Q: What does r²SCAN with semicore states give for a Zn atom (bonded to 4 O at 1.96 to 2.02 Å) in a-InGaZnO4 (cooling rate 270 K/ps) (defect-free, quenched sample 1) (remark: such values missed their lab check; a learned potential made the glass)?
A: The C_Q(⁶⁷Zn) is 20.1 MHz.

Task: estimate the r²SCAN result for a Zn atom (bonded to 4 O; 3.47 Å from the defect) at an O vacancy (charge 0; the missing O was bonded to 1 In and 3 Zn; nearest metals In at 1.7 Å, Zn at 1.8 Å, Zn at 1.9 Å, Zn at 2.3 Å and Zn at 3.4 Å) in amorphous InZnO_x (In/Zn = 1/3) (remark: such values missed their lab check; a learned potential made the glass; the sign means little, as η is near 1).
Answer: C_Q(⁶⁷Zn) -10.2 MHz and η_Q 0.95

Task: estimate the HSE06 on r²SCAN geometries result for a Zn atom (bonded to 4 O; 3.55 Å from the defect) at an O vacancy holding one H (charge -1; as H on metal; the missing O was bonded to 2 In and 2 Zn; nearest metals In at 1.7 Å, Zn at 1.9 Å, Zn at 2.0 Å, Zn at 2.6 Å and Zn at 3.3 Å) in amorphous mixed oxide of indium, gallium and zinc in the atomic proportions 1:1:2 (remark: such values missed their lab check; a learned potential made the glass; it may ionize in a larger cell; metals trap two of the electrons, and in HSE06 such forms are almost never as stable as charge +1; includes a lasting rearrangement of the glass).
Answer: C_Q(⁶⁷Zn) 12.8 MHz

Task: estimate the LAK on r²SCAN geometries result for a Zn atom (bonded to 4 O at 1.90 to 2.08 Å) in amorphous mixed oxide of indium, gallium and zinc in the atomic proportions 1:3:6 (defect-free, quenched sample 3) (remark: such values missed their lab check; a learned potential made the glass).
Answer: C_Q(⁶⁷Zn) -16.5 MHz

Q: What does r²SCAN give for a Zn atom (bonded to 5 O; 3.56 Å from the defect) at an O vacancy holding one H (charge +1; as H on metal; the missing O was bonded to 2 In and 2 Zn; nearest metals In at 1.9 Å, Zn at 1.9 Å, In at 2.4 Å, Zn at 2.4 Å and Zn at 3.7 Å) in amorphous mixed oxide of indium, gallium and zinc in the atomic proportions 2:1:3 (remark: such values missed their lab check; a learned potential made the glass)?
A: The C_Q(⁶⁷Zn) is 14.3 MHz and the η_Q is 0.64.

Task: estimate the HSE06 on r²SCAN geometries result for a Zn atom (bonded to 4 O; 3.90 Å from the defect) (the higher in coupling of 2 such) at an O vacancy (charge +2; the missing O was bonded to 1 In, 2 Ga and 1 Zn; nearest metals Ga at 2.4 Å, Zn at 2.5 Å, In at 2.5 Å, Ga at 2.8 Å and Ga at 3.6 Å) in amorphous In-Ga-Zn oxide (In:Ga:Zn = 1:2:1) (remark: such values missed their lab check; a learned potential made the glass).
Answer: C_Q(⁶⁷Zn) 23.2 MHz

Task: estimate the r²SCAN result for a Zn atom (bonded to 5 O; 3.15 Å from the defect) at an O vacancy (charge +2; the missing O was bonded to 1 In, 1 Ga and 1 Zn; nearest metals Zn at 2.0 Å, Ga at 2.5 Å, In at 2.5 Å, Zn at 3.2 Å and Ga at 3.6 Å) in amorphous mixed oxide of indium, gallium and zinc in the atomic proportions 4:2:3 (remark: such values missed their lab check; a learned potential made the glass).
Answer: C_Q(⁶⁷Zn) 7.8 MHz and η_Q 0.40

Task: estimate the LAK on r²SCAN geometries result for a Zn atom (bonded to 5 O; to 4 O without the defect; 2.74 Å from the defect) at interstitial H (charge -1; as a hydroxyl; nearest metals Zn at 2.3 Å, Ga at 2.5 Å, In at 2.5 Å, Zn at 2.7 Å and Ga at 2.8 Å) in amorphous mixed oxide of indium, gallium and zinc in the atomic proportions 4:1:1 (remark: such values missed their lab check; a learned potential made the glass; it may ionize in a larger cell; metals trap two of the electrons, and in HSE06 such forms are almost never as stable as charge +1).
Answer: C_Q(⁶⁷Zn) -25.4 MHz

Task: estimate the HSE06 on r²SCAN geometries result for a Zn atom (bonded to 4 O; 3.83 Å from the defect) at interstitial H (charge -1; as a hydroxyl; nearest metals Zn at 2.4 Å, Zn at 2.5 Å, Ga at 2.5 Å, Ga at 2.8 Å and In at 3.2 Å) in amorphous mixed oxide of indium, gallium and zinc in the atomic proportions 1:1:4 (remark: such values missed their lab check; a learned potential made the glass; it may ionize in a larger cell; metals trap two of the electrons, and in HSE06 such forms are almost never as stable as charge +1; includes a lasting rearrangement of the glass; the sign means little, as η is near 1).
Answer: C_Q(⁶⁷Zn) 25.0 MHz

Q: What does r²SCAN with semicore states give for a Zn atom (bonded to 4 O at 1.91 to 2.02 Å) in amorphous mixed oxide of indium, gallium and zinc in the atomic proportions 5:1:6 (defect-free, quenched sample 2) (remark: such values missed their lab check; a learned potential made the glass)?
A: The C_Q(⁶⁷Zn) is 24.8 MHz.

Task: estimate the r²SCAN result for a Zn atom (bonded to 4 O; 2.73 Å from the defect) at interstitial H (charge +1; as a hydroxyl; nearest metals Zn at 2.3 Å, Zn at 2.4 Å, Zn at 2.5 Å, Zn at 2.7 Å and Zn at 3.0 Å) in amorphous GaZnO_x (Ga/Zn = 1/5) (remark: such values missed their lab check; a learned potential made the glass).
Answer: C_Q(⁶⁷Zn) 17.7 MHz and η_Q 0.23

Q: What does LAK on r²SCAN geometries give for a Zn atom (bonded to 4 O; 3.11 Å from the defect) at an O vacancy holding one H (charge -1; as H on metal; the missing O was bonded to 2 Ga and 1 Zn; nearest metals Zn at 1.2 Å, Ga at 1.8 Å, Ga at 2.2 Å, Zn at 3.1 Å and Zn at 3.6 Å) in amorphous In-Ga-Zn oxide (In:Ga:Zn = 1:3:2) (remark: such values missed their lab check; a learned potential made the glass; metals trap two of the electrons, and in HSE06 such forms are almost never as stable as charge +1; includes a lasting rearrangement of the glass)?
A: The C_Q(⁶⁷Zn) is 28.2 MHz.